## reaction H2O2 + SiH(OH)(SiH3)2 → H2O + SiH(OH)(SiH3)(OSiH3) in aqueous solution, undissociated species, c = 1 mol/L, pure H2O as implicit solvent only
ωB97M-V/SMD//B3LYP-D4 results
remark: checked against only a few measurements
ΔG at 25 °C: -527.4 kJ/mol
change in electronic energy on reaction: -545.0 kJ/mol

## an extra Mg atom in organosilicate glass (SiCOH) with one methyl group to each Si, charge 0, mean over cells' lowest sites
DFT (r2SCAN) results
remark: not checked against measurements; the glass is a bond-switching model
solution energy relative to bulk Mg: 1.00 eV
solution energy relative to a free magnesium atom: -0.71 eV

## splitting of SiFCH3* into CH3* and SiF* on the TaSi2(10-12) surface with silicon as the outermost layer
r²SCAN+rVV10//rev-vdW-DF2 results
remark: the same calculation in rev-vdW-DF2 missed its lab check; the barrier may be too low, as DFT didn't follow the whole path
transition-state energy relative to the adsorbed reactant: 0.94 eV

## TaAs (tantalum monoarsenide) in I41md, free-standing (001) slab, 0.59 nm thick,, 4 atomic layers thick, inequivalent surfaces, Ta termination on top, 300 K, current along the low-conductivity in-plane <100> axis, atomic-sphere projection
DFT (r2SCAN) results
remark: magnetic here, unlike the bulk, perhaps spuriously
fraction of the ballistic conductance carried by layer 1 from the top (Ta): 47.8 %
fraction of the ballistic conductance carried by layer 2 from the top (As): 5.9 %
fraction of the ballistic conductance carried by layer 3 from the top (Ta): 29.8 %
fraction of the ballistic conductance carried by layer 4 from the top (As): 16.5 %